Calculated properties

HSE06 run on ZrV2S in Cmcm, on the lattice of ZrTi2S finished: DOS within ~0.2 eV of EF = 0.404 states/eV per atom, G_VRH = 81.67 GPa, Hill-averaged Young's modulus = 196.2 GPa, Poisson's ratio (Hill) = 0.202, longitudinal acoustic velocity (polycrystalline average) = 6.143 km/s, isotropic aggregate VS = 3.756 km/s
vdW-DF2 run on trigonal MgMn₃Se₂Te₂ in P3m1, constrained to the MgZn₃Se₂Te₂ lattice finished: DOS within ~0.2 eV of EF = 0.390 states/eV per atom, spin polarisation near the Fermi level = -76.12 %, maximum site-projected spin moment = 4.527 μB
r2SCAN run on tetragonal WCrPd₄ in P4/mmm, constrained to the WMoPd₄ lattice finished: DOS within ~0.2 eV of EF = 0.953 states/eV per atom
LAK run on orthorhombic VW₂Si₆ in Immm, under an applied pressure of 4 GPa finished: DOS within ~0.2 eV of EF = 0.272 states/eV per atom
BEEF-vdW run on MgLa2FeSe6 in R-3 finished: DOS within ~0.2 eV of EF = 0.637 states/eV per atom, spin polarisation near the Fermi level = -58.38 %, maximum site-projected spin moment = 1.296 μB
PBEsol run on Pt3CuSn6 in R-3m finished: DOS within ~0.2 eV of EF = 0.340 states/eV per atom
r2SCAN run on hexagonal GdH₃ in P6₃/mmc, +1% (0001) biaxial strain finished: DOS within ~0.2 eV of EF = 0.021 states/eV per atom, spin polarisation near the Fermi level = 90.45 %, maximum site-projected spin moment = 6.773 μB, strain-induced change in total energy = 1.260 meV per atom, mean biaxial stress (tension positive) = 2.382 GPa
r2SCAN run on monoclinic V₃Co₇ in C2/m, +0.5% (100) biaxial strain finished: DOS within ~0.2 eV of EF = 0.877 states/eV per atom, strain-induced change in total energy = 0.822 meV per atom, mean biaxial stress (tension positive) = 2.406 GPa
PBEsol run on orthorhombic MnFe₂CoNi in Fmm2, uniaxial [010] strain of +2%, laterally clamped finished: DOS within ~0.2 eV of EF = 1.249 states/eV per atom, spin polarisation near the Fermi level = -1.07 %, maximum site-projected spin moment = 2.331 μB, strain-induced change in total energy = 4.680 meV per atom, uniaxial normal stress (compression negative) = 6.679 GPa
r2SCAN run on orthorhombic AgScInAl in Pmmm, uniaxial [010] strain of +1.5%, laterally clamped finished: DOS within ~0.2 eV of EF = 0.501 states/eV per atom, average Fermi velocity = 6.460 10⁵ m/s, strain-induced change in total energy = 1.798 meV per atom, uniaxial normal stress (compression negative) = 2.048 GPa
LDA (VWN) run on tetragonal MgZnSiAl₂ in I4mm finished: DOS within ~0.2 eV of EF = 0.319 states/eV per atom
PBEsol run on orthorhombic ordered Sb₀.₅P₀.₅As₂Al₂ in Imm2, under an applied pressure of 6 GPa finished: DOS within ~0.2 eV of EF = 0.307 states/eV per atom
r2SCAN run on tetragonal Cd₂HgSe₃ in I4/mmm finished: DOS within ~0.2 eV of EF = 0.315 states/eV per atom
OFR2 run on tetragonal TaAg in P4/mmm finished: DOS within ~0.2 eV of EF = 0.906 states/eV per atom, average Fermi velocity = 5.475 10⁵ m/s
PBEsol run on tetragonal Ni₃P₂ in P4̄m2 finished: DOS within ~0.2 eV of EF = 0.723 states/eV per atom
r2SCAN run on Ir3Au in I4/mmm, on the lattice of Ir3Rh finished: DOS within ~0.2 eV of EF = 0.967 states/eV per atom
vdW-DF3-opt2 run on monoclinic ordered Ta₀.₂Nb₀.₈ in C2/m finished: DOS within ~0.2 eV of EF = 1.529 states/eV per atom
LAK run on tetragonal PtPd₂Tl in P4/mmm finished: DOS within ~0.2 eV of EF = 0.782 states/eV per atom, average Fermi velocity = 3.618 10⁵ m/s
OFR2 run on cubic LiScRhPt in F4̄3m finished: DOS within ~0.2 eV of EF = 0.325 states/eV per atom, average Fermi velocity = 7.891 10⁵ m/s
LAK run on tetragonal Ga₃N₂As in I4̄m2 finished: DOS within ~0.2 eV of EF = 0.061 states/eV per atom
r2SCAN run on rhombohedral HgVF₆ in R3̄ finished: DOS within ~0.2 eV of EF = 0.543 states/eV per atom, spin polarisation near the Fermi level = 100 %, maximum site-projected spin moment = 0.978 μB
r2SCAN run on A15 Nb₃Ge, -0.5% (111) biaxial strain (remark: doubtful: the cells may differ in a second way, such as a distortion that only some of them made, so their differences needn't come from the stated change) finished: DOS within ~0.2 eV of EF = 1.277 states/eV per atom, strain-induced change in total energy = -0.354 meV per atom, mean biaxial stress (tension positive) = -0.682 GPa
HISS run on monoclinic HfTaSeTe₃ in Pm finished: DOS within ~0.2 eV of EF = 0.344 states/eV per atom
PBEsol+D3(BJ) run on monoclinic Cu₂ZnSnSTe₃ in Cm finished: DOS within ~0.2 eV of EF = 0.104 states/eV per atom